First-principles data

Crystal	Symmetry	Case	Theory	Remark	Highest Γ-point phonon frequency [1/cm]
Ge2Ga2Te5	#164	-	DFT-LDA	without LO-TO splitting	183
Rh3Cr	#221	-	SevenNet-0 (machine-learned potential)	without LO-TO splitting	218
TiN	-	+1.5% [110] uniaxial strain, lateral dimensions fixed	DFT (PBEsol)	without LO-TO splitting	532
TiSiC2	#156	-	PET-OMat-S (machine-learned potential)	without LO-TO splitting	806